At the LDA level, orthorhombic TiSi (Cmmm) shows a density of states within about 0.2 eV of the Fermi level of 0.597 states/eV per atom and a mean Fermi velocity of 4.456 10⁵ m/s.
At the PBEsol level, the (001) surface of ZrSi2 (Cmcm) (5.5 Å film) (remark: doubtful) shows a density of states within about 0.2 eV of the Fermi level of 0.480 states/eV per atom.
At the PBE level, a (001) thin film of MoPt₂ (~12 Å thick, outermost Pt replaced by Ni) shows a density of states within about 0.2 eV of the Fermi level of 1.036 states/eV per atom.
At the r²SCAN level, the (001) surface of TiAl2 (Cmcm) (3.8 Å film) shows a density of states within about 0.2 eV of the Fermi level of 1.145 states/eV per atom.
According to PBEsol, cubic Mg₃Bi (Pm3̄m) has a density of states within about 0.2 eV of the Fermi level of 0.376 states/eV per atom and a mean Fermi velocity of 10.32 10⁵ m/s.
At the revPBE level, TiSi2-type TiGe₂ shows a density of states within about 0.2 eV of the Fermi level of 0.370 states/eV per atom.
According to PBE+D3(BJ), rhombohedral CdSiP₂ (R3m) has a density of states within about 0.2 eV of the Fermi level of 0.275 states/eV per atom and a mean Fermi velocity of 3.540 10⁵ m/s.
At the LDA level, hexagonal close-packed Li shows a density of states within about 0.2 eV of the Fermi level of 0.496 states/eV per atom and a mean Fermi velocity of 7.735 10⁵ m/s.